HSE06 predicts that an adatom of Au on free-standing monolayer 2H-MoTe2 (remark: such sites, shapes and spins missed their lab check) has an elevation of the gold atom above the sheet's outer plane of atoms with charge 0 of 2.10 Å, a Bader partial charge on the Au atom, cell charge 0 of -0.20 e, a net magnetic moment from spin at q = -1 of 0.0 Bohr magnetons, a shortest Au–Te interatomic distance at charge -1 of 2.98 Å, an elevation of the gold atom above the sheet's outer plane of atoms with charge -1 of 2.20 Å and a Bader partial charge on the Au atom, cell charge -1 of -0.46 e. HSE06 gives an adatom of Au on free-standing monolayer 2H-WTe2 (remark: such sites, shapes and spins missed their lab check) an elevation of the gold atom above the sheet's outer plane of atoms with charge 0 of 2.15 Å, a Bader partial charge on the Au atom, cell charge 0 of -0.22 e, a net magnetic moment from spin at q = -1 of 0.0 Bohr magnetons, a shortest Au–Te interatomic distance at charge -1 of 3.02 Å, an elevation of the gold atom above the sheet's outer plane of atoms with charge -1 of 2.26 Å and a Bader partial charge on the Au atom, cell charge -1 of -0.51 e. HSE06 gives an adsorbed Au adatom on a free-standing single puckered layer of GeSe (remark: such sites, shapes and spins missed their lab check) an elevation of the gold atom above the sheet's outer plane of atoms with charge 0 of 1.29 Å, a Bader partial charge on the Au atom, cell charge 0 of -0.27 e, a net magnetic moment from spin at q = -1 of 0.0 Bohr magnetons, a shortest Au–Ge interatomic distance at charge -1 of 2.52 Å, an elevation of the gold atom above the sheet's outer plane of atoms with charge -1 of 1.38 Å and a Bader partial charge on the Au atom, cell charge -1 of -0.45 e.